Calculated properties

## wurtzite aluminum nitride, Al-site Zr neighboring the Al vacancy, charge 0, spin 1, about Cs symmetry, nucleus: Al with 4 N at 1.87 to 1.89 Å, 1.87 Å from the atom with the most spin, mean of 2 alike, the lower in isotropic coupling's size of 2 such
HSE06 results
remark: the isotropic part lacks core polarization
a_iso(²⁷Al): -14.7 MHz
²⁷Al dipolar hyperfine coupling b (A∥ = a_iso + 2b): 0.61 MHz

## α-alumina, Al-site C neighboring Al-site Ca, charge -3, spin 1/2, about C1 symmetry, nucleus: Al with 3 O at 1.77 to 1.86 Å and 1 C at 2.04 Å, 2.04 Å from the atom with the most spin
PBEsol on HSE06 geometries results
remark: the isotropic part lacks core polarization
a_iso(²⁷Al): 29.3 MHz
²⁷Al dipolar hyperfine coupling b (A∥ = a_iso + 2b): 3.63 MHz